DFT (PBEsol) gives the (101) surface of SrSc2In3 [P4/mmm] (10.4 Å film) a work function of 3.41 eV. HSEsol+SOC predicts that the (10-10) surface of AuNiBi2 [P-3m1] (7.5 Å film) has a work function of 4.35 eV. DFT (PBEsol) gives a (11-20)-oriented rhombohedral BaPd₂Ga surface [R-3m] (slab thickness = 6.6 Å) a work function of 3.33 eV. LAK gives the (010) surface of Pb3S2Te [C2/c] (6.5 Å film) a work function of 4.47 eV. MGGAC gives a (11-20)-oriented trigonal MgCuS₂ surface [P3m1] (slab thickness = 7.6 Å) a work function of 5.96 eV. DFT (PBEsol) gives a (10-10)-oriented hexagonal Y₃CoAl₃Sn₂ surface [P-62m] (slab thickness = 6.2 Å) a work function of 3.73 eV. DFT-LDA predicts that a (110)-oriented tetragonal La₂ScZn surface [P4mm] (slab thickness = 7.5 Å) has a work function of 3.19 eV. mBEEF predicts that the (010) surface of WIrRh [P21/m] (10.8 Å film) has a work function of 5.17 eV. hybrid DFT (HSE06) predicts that a (10-10)-oriented trigonal HfPdNiAl surface [P-3m1] (slab thickness = 10.8 Å) has a work function of 3.82 eV. hybrid DFT (HSE06) predicts that a (10-11)-oriented rhombohedral AgCu₈ surface [R-3] (slab thickness = 15.1 Å) has a work function of 4.19 eV. mBEEF predicts that a (110)-oriented tetragonal LaSc₂Al₃ surface [P4/mmm] (slab thickness = 7.3 Å) has a work function of 3.66 eV. DFT (r2SCAN) predicts that a (101)-oriented tetragonal Nb₄Ru₅Zn surface [P4/mmm] (slab thickness = 12.3 Å) has a work function of 3.90 eV. HISS gives a (110) thin film of Sr₂Ir (approx. thickness 8 Å, Rh instead of the outermost Ir) a work function of 2.81 eV. DFT (PBEsol) predicts that a (100)-oriented tetragonal Sc₂ZrAl₅ surface [I4/mmm] (slab thickness = 6.1 Å) has a work function of 3.91 eV. vdW-DF-cx predicts that the (100) surface of LuCo2Ge2 [I4/mmm] (3.9 Å film) has a work function of 4.28 eV. DFT (r2SCAN) predicts that the (101) surface of Cu2SiSe4 [I-42m] (18.9 Å film) has a work function of 5.67 eV. DFT (PBEsol) gives a (11-20)-oriented rhombohedral LuScO₂ surface [R-3m] (slab thickness = 3.5 Å) a work function of 2.68 eV. optB88-vdW predicts that a (110)-oriented cubic TiIrZn₂ surface [F-43m] (slab thickness = 10.8 Å) (remark: doubtful: the cell's symmetry or starting geometry may have kept it from a lower structure) has a work function of 4.64 eV. DFT (r2SCAN) predicts that a (001)-oriented tetragonal Rh₈Co surface [I4/mmm] (slab thickness = 3.7 Å) (remark: not the ground state; doubtful) has a work function of 4.84 eV. hybrid DFT (HSE06) gives a (100)-oriented tetragonal MoCo₃Ni₄ surface [I4/mmm] (slab thickness = 3.5 Å) (remark: doubtful) a work function of 4.34 eV. DFT (PBEsol) gives the (010) surface of Pt5NiGe3 [Amm2] (17.3 Å film) a work function of 5.09 eV. DFT (r2SCAN) gives the (11-20) surface of Mg4Ir2GeSi [P-6m2] (4.2 Å film) a work function of 3.88 eV. r2SCAN+rVV10+SOC predicts that the (001) surface of ZrBi [P213] (8.6 Å film) has a work function of 3.94 eV. DFT-LDA gives the (110) surface of CsUAuTe3 [Cmcm] (12.5 Å film) a work function of 4.18 eV. DFT (PBEsol) predicts that a (100) film of CrRh8 (about 8 Å thick ({110} on the underlying cubic axes), with Ir for the outermost Rh) has a work function of 5.02 eV. DFT (r2SCAN) predicts that a (100)-oriented monoclinic PdAgF₄ surface [C2/m] (slab thickness = 3.6 Å) has a work function of 6.42 eV. DFT-LDA gives a (110) thin film of ScNi (approximately 9 Å thick) a work function of 3.66 eV. hybrid DFT (HSE06) predicts that a (110) thin film of ScIrGa₂ (~8 Å thick, indexed on the ordered crystal's axes, outermost Sc replaced by Y) has a work function of 3.00 eV. r2SCAN+rVV10 predicts that the (100) surface of FePd3Cu [Cmcm] (3.9 Å film) has a work function of 4.92 eV. DFT (PBEsol) gives a (110)-oriented cubic AgInBi surface [F-43m] (slab thickness = 4.8 Å) (remark: doubtful) a work function of 4.19 eV. DFT (PBEsol) predicts that a (010) thin film of ReFeP (approximately 8 Å thick) has a work function of 4.96 eV. DFT (r2SCAN) gives the (100) surface of PdNiP [P4/nmm] (7.1 Å film) a work function of 5.11 eV.